Simulation summary

We ran r2SCAN on pyrochlore lutetium stannate(110) and found that its specific surface energy is 2.0 J m⁻².